Computed values

Crystal & System & Method & Remark & Length of the Ta–H bond [Å] & min. Ta-Ta bond distance [Å] & d$_{max}$(Ta–Ta) [Å] & Length of the Ta-Si bond to the adsorbed species [Å] \\
\hline
bare Ta(110) & surface Ta atom (bonded to H and 10 Ta, and to Si of the adsorbate; level with the adsorbate-free surface's top heavy atom) beside reacted SiH2I2 (split into SiH (on Ta), H (on Ta) and 2 × I (on Ta)), coverage 0.81 per nm² & r2SCAN+rVV10 & other products may be lower & 1.99 & 2.77 & 3.53 & 2.56 \\